| Formula | Symmetry | Case | Method | Calculated bandgap energy [eV] |
|---|---|---|---|---|
| tetragonal WMoN | No. 109 | +1% uniaxial strain along [110] | GGA-PBEsol | 0.00 |